Computed values

SrY3In4 [P4/mmm] by r²SCAN => N(E) within ~0.4 eV of E$_F$ 0.538 states/eV per atom
RuIrO$_4$ [Cmmm, orthorhombic], neutral C interstitial defect, 24 atoms/cell by HISS => N(E) within ~0.4 eV of E$_F$ 0.245 states/eV per atom
Au6Ag [P4/mmm], Ni substituting for Ag, 1 in 4 by r²SCAN => N(E) within ~0.4 eV of E$_F$ 0.292 states/eV per atom
In$_5$N$_3$As$_2$ [R$\bar{3}$m, rhombohedral] by GGA-PBEsol => N(E) within ~0.4 eV of E$_F$ 0.274 states/eV per atom
Zr$_2$Ru$_3$In [P4/mmm, tetragonal], neutral C interstitial defect, 24 atoms/cell by HSE => N(E) within ~0.4 eV of E$_F$ 0.234 states/eV per atom
InGa$_2$B$_2$Sb$_5$ [Cm, monoclinic] by DFT-LDA => N(E) within ~0.4 eV of E$_F$ 0.145 states/eV per atom
Sn$_3$Si$_2$ [Cm, monoclinic] by GGA-PBEsol => N(E) within ~0.4 eV of E$_F$ 0.172 states/eV per atom
Zr$_2$Ti$_3$N$_5$ [Immm, orthorhombic], neutral antisite Ti on the Zr sublattice, 50 atoms/cell by HSE => N(E) within ~0.4 eV of E$_F$ 0.344 states/eV per atom
Ti$_{12}$Hf$_3$In [Imm2, orthorhombic] by GGA-PBEsol => N(E) within ~0.4 eV of E$_F$ 1.245 states/eV per atom, mixing energy relative to Ti$_3$In and Ti$_3$Hf in the P63/mmc structure 21.34 meV/atom
BaPdAgSn2 [Cmme] by DFT-LDA => N(E) within ~0.4 eV of E$_F$ 0.495 states/eV per atom
MoRu$_2$Ni [P4/mmm, tetragonal], Zn dopant on a Ni site, sublattice concentration 1/8 by r²SCAN => N(E) within ~0.4 eV of E$_F$ 0.814 states/eV per atom
beta-W-type Nb$_3$In, Hf dopant on a Nb site, sublattice concentration 1/24 by BLYP (remark: doubtful: the cells may differ in a second way, such as a distortion that only some of them made, so their differences needn't come from the stated change) => N(E) within ~0.4 eV of E$_F$ 1.247 states/eV per atom